HSEsol gives MoSi2-type OsAl2 (ε_biaxial = -1.6%, strain plane (001)) a theoretical max. energy gap near E_F of 0.993 eV and a theoretical highest occupied to lowest unoccupied eigenvalue gap of 0.993 eV.